DFT results

Within PBEsol+DMFT, Pt₇NiZr [Fmm2] is found to have a largest lasting moment of a d shell in the paramagnet of 0.477 μB, a largest instantaneous moment of a d shell of 1.052 μB and a mass enhancement of the quasiparticles of 1.448. The neutral Va_Mn defect (site 1 of 4) in Mn₁₃Si₃ [Pm3̄m] (32-atom supercell) was studied in PBEsol+DMFT, where its largest lasting moment of a d shell in the paramagnet equals 2.320 μB and its largest instantaneous moment of a d shell equals 2.771 μB. Within PBEsol+DMFT, Na₂Co₂CaBa₃N₂ [Fmmm] is found to have a largest lasting moment of a d shell in the paramagnet of 0.576 μB, a largest instantaneous moment of a d shell of 1.602 μB and a mass enhancement of the quasiparticles of 1.593. Within PBEsol+DMFT, CoNi3Al4 [Cmmm] is found to have a largest lasting moment of a d shell in the paramagnet of 0.295 μB and a largest instantaneous moment of a d shell of 1.334 μB. The Fe_V defect (site 2 of 2) in AuV₄C₂S [P6̄m2] (substitution level 1/16) was studied in PBEsol+DMFT, where its largest lasting moment of a d shell in the paramagnet equals 0.546 μB and its largest instantaneous moment of a d shell equals 1.869 μB. The neutral Pd_In defect (next to 3 Au and 6 Pd) in In₂AuNiPd [P3m1] (30-atom supercell) was studied in PBEsol+DMFT, where its largest lasting moment of a d shell in the paramagnet equals 0.080 μB and its largest instantaneous moment of a d shell equals 0.973 μB. tetragonal IrV was studied in PBEsol+DMFT, where its largest lasting moment of a d shell in the paramagnet equals 0.321 μB, its largest instantaneous moment of a d shell equals 1.872 μB and its mass enhancement of the quasiparticles equals 1.277. Within PBEsol+DMFT, CoI₃ [R3̄] is found to have a largest lasting moment of a d shell in the paramagnet of 0.040 μB and a largest instantaneous moment of a d shell of 1.293 μB. Within PBEsol+DMFT, W₂VNbO₁₀ [C2] is found to have a largest lasting moment of a d shell in the paramagnet of 1.801 μB and a largest instantaneous moment of a d shell of 2.106 μB. Fe3Al [Fm-3m] was studied in PBEsol+DMFT, where its largest lasting moment of a d shell in the paramagnet equals 2.295 μB and its largest instantaneous moment of a d shell equals 2.596 μB. vanadium (V) [Im3̄m] was studied in PBEsol+DMFT, where its largest lasting moment of a d shell in the paramagnet equals 0.339 μB, its largest instantaneous moment of a d shell equals 1.931 μB and its mass enhancement of the quasiparticles equals 1.349. Sb substituting for Se (site 1 of 4) in TaMoS2Se2 [P3m1] (1 in 12) was studied in PBEsol+DMFT, where its largest lasting moment of a d shell in the paramagnet equals 0.196 μB and its largest instantaneous moment of a d shell equals 1.768 μB.